First-principles data

1. silicon monotelluride (SiTe), two-dimensional (2D) nanosheet: HSE ionisation energy 4.88 eV
2. TiRhPtAu in I-4m2, Li substituting for Au, 1 in 8: r²SCAN substitution energy -0.43 eV